DFT results

Within HISS, near-interface oxygen vacancy in a-SiO₂/a-InGaZnO₄ (0.7 Å into the amorphous InGaZnO4 from interface 2, at a site bonded to 1 In + 1 Si + 1 Zn) (remark: one site in one model; one charge is only metastable; the glass itself may hold the carrier; a lower structure may be missing; the same calculation in HSE06 missed its lab check) is found to have a defect level (+2/+1) above E_V of a-InGaZnO₄ of 4.19 eV and a defect level (+2/0) above E_V of a-InGaZnO₄ of 3.94 eV.